Computed values

* (11-20) AlBNP surface (P3m1), 4.7 Å film: DFT-PBEsol surface energy 1.52 J/m2
* MnFe2 (Fmmm): MEAM (force field) volume 11.9 Å³/atom
* double perovskite NaMgLaWO₆ (C2/m), substitutional Rb impurity at the Na site (Rb(Na)), 1 in 4: DFT (r2SCAN) lattice constant a 7.817 Å, lattice constant b 7.883 Å, lattice constant c 7.935 Å, mean distance from the doped site to its 4 nearest neighbours 2.762 Å, change in volume per atom 1.742 %
* (110) Fe₅Pt₄Pd surface (P4/mmm), 7.6 Å film: hybrid DFT (HSE06) (remark: doubtful: the cells may be in different spin or electronic states, so their differences needn't come from the stated change) work function 4.71 eV